Calculated properties

Zn(C2H5)2 adsorbed on Mo(110) precovered with 2.3 acac per nm² (1.75 nm² cell, acac: acetylacetonate) was studied in r²SCAN+rVV10//rev-vdW-DF2 (remark: the same calculation in rev-vdW-DF2 missed its lab check on clean surfaces; it may split as it lands; an adsorbed state may be short-lived; the layer has a lower arrangement that the search missed; the clean surface's cell may differ in width), where its shift in adsorption energy vs. the clean surface (positive if weaker) equals 0.37 eV.
the gas-phase proton-transfer reaction WO(CH3O)Cl3 + CH3OH → WO(CH3O)2Cl2 + HCl was studied in PW6B95-D3(BJ)//ωB97X-D3(BJ) (remark: the same calculation in ωB97M-V missed its lab check on activation energies), where its enthalpy barrier at 298 K with respect to the free reactants on the singlet potential energy surface equals -7.6 kJ/mol.
Within hybrid DFT (HSE06), a C–vacancy defect pair (C_N–V_O) in sinoite (Si2N2O) (in its lowest form at each charge) (remark: the supercell may bias an open shell's anisotropy; not checked against measurements) is found to have an ε(0/-1) − E_VBM at ΔV/V = -1.5% (hydrostatic) of 2.694 eV, an ε(0/-1) − E_VBM at ΔV/V = +1.5% (hydrostatic) of 2.625 eV, a (0/-1) charge transition level above the VBM at -2% biaxial strain in the (001) plane of 2.786 eV, a (0/-1) charge transition level above the VBM at +2% biaxial strain in the (001) plane of 2.587 eV, a (0/-1) charge transition level above the VBM at -1% strain under uniaxial stress along [100] of 2.674 eV and a (0/-1) charge transition level above the VBM at +1% strain under uniaxial stress along [100] of 2.634 eV.
Within r²SCAN on HSE06 geometries, Lu on Hf's site next to Ti on Hf's site in monoclinic HfO2 (space group P21/c) (charge 0, spin 1/2, about C1 symmetry, nucleus: O with 3 Hf at 2.04 to 2.18 Å, 2.74 Å from the atom with the most spin) (remark: in a test radical the isotropic part was over 25% off the all-electron value) is found to have a ¹⁷O A_iso of -11.0 MHz and a ¹⁷O dipolar hyperfine coupling T (A∥ = a_iso + 2T) of -9.75 MHz.